DFT results

SevenNet-0 (machine-learned potential) run on Y4LaP5 (Immm), (010) facet, slab thickness = 11.4 Å finished: surface formation energy = 0.7 J m⁻²
hybrid DFT (HSE06) run on ordered Ba0.5Sr0.5Al2O4 (P-31m) finished: calculated largest gap near EF = 6.189 eV, calculated energy separation between the highest filled and lowest empty states = 6.189 eV
hybrid DFT (HSE06) run on Sc4C2Bi (R-3m), W substituting for Sc (site 2 of 2), 25% W finished: mean density of states in a window of roughly ±0.4 eV centred on EF = 0.407 states/eV per atom
hybrid DFT (HSE06) run on ThCs2Br5I (I4mm), neutral hydrogen in an interstitial position (H_i), relative to the pure elements, supercell of 36 atoms finished: defect formation energy = 2.3 eV